Calculated properties

Calculations on gadolinium replacing silicon in 3C-SiC (in the q = -1 charge state) with PBEsol (partly with r²SCAN force constants) + T-matrix (remark: not checked against measurements; the defect's scattering is probably a little low; a weak resonance can come from the cell's size; from a small supercell, whose images affect the defect strongly) yield a resonance frequency for phonon scattering of 3.1 THz.

Calculations on substitutional cadmium in cubic C (Fd-3m) (+1 charge state with 3 unpaired e⁻) with HSE06 (partly with r²SCAN force constants) + T-matrix (remark: not checked against measurements; leaves out scattering by the defect's spin or reorientation; from a small supercell, whose images affect the defect strongly) yield a resonance frequency for phonon scattering of 5.2 THz.